DFT results

crystal & symmetry & case & functional & remark & result \\
\hline
amorphous InGaZnO4 & - & O atom (bonded to 2 In and 1 Zn; 3.85 Å from the defect) at an O vacancy (charge +2; the missing O was bonded to 3 In and 1 Ga; nearest metals In at 2.1 Å, Ga at 2.3 Å, In at 2.5 Å, In at 3.0 Å and Ga at 3.3 Å) & HSE06 on r2SCAN geometries & such values missed their lab check; a learned potential made the glass; includes a lasting rearrangement of the glass & C_Q (e²qQ/h) of ¹⁷O 5.62 MHz \\
an isolated pair of neutral Ne and Hf atoms & - & lowest electronic state found, relative to the separate atoms & scalar-relativistic LDA & not checked against measurements; lacks spin-orbit coupling, which matters here & potential energy of interaction with the atoms 2.4 Å apart 0.172 eV; potential energy of interaction with the atoms 2.6 Å apart 0.083 eV; potential energy of interaction with the atoms 2.8 Å apart 0.036 eV; potential energy of interaction with the atoms 3 Å apart -0.002 eV; potential energy of interaction with the atoms 3.25 Å apart -0.024 eV \\
Al-terminated θ-CuAl2(001) surface with one Al atom at 2.3 Å depth replaced by N & - & N displaced from the lattice site after relaxation & BEEF-vdW on rescaled rev-vdW-DF2 geometries & the same calculation in rev-vdW-DF2 missed its lab check on pure metals; metastable, as a structure with a displaced host atom lies lower; reference state: metastable, as a structure with a displaced host atom lies lower & energy of segregation from the corresponding site 4.7 Å deep to this site (negative if favorable) 0.04 eV \\
YAuAl & Pnma & after r2SCAN structural relaxation, unit cell with b < a < c & DFT-HSE06 & - & ballistic conductance per unit area across the (111) plane 0.472 ×10¹⁵ S/m² \\